DFT results

Crystal, Symmetry, Method, Result
K4NiSn4, P42/n, HSE, calculated minimum direct band gap 0.79 eV
HfTi2O6, C2/m, r²SCANh, V/N 10 Å3/atom